DFT results

Within r²SCAN, an O atom (bonded to 1 In and 2 Zn; 3.57 Å from the defect) at an O vacancy holding one H (charge -1; as H on metal; the missing O was bonded to 1 In, 1 Ga and 1 Zn; nearest metals In at 2.0 Å, Zn at 2.0 Å, Ga at 2.0 Å, Ga at 3.0 Å and Zn at 3.7 Å) in amorphous InGaZnO4 of low density (4.75 g/cm³) (remark: such values missed their lab check; a learned potential made the glass; it may ionize in a larger cell; metals trap two of the electrons, and in HSE06 such forms are almost never as stable as charge +1) is found to have a ¹⁷O quadrupolar coupling constant C_Q of 5.63 MHz and an EFG tensor asymmetry of 0.36.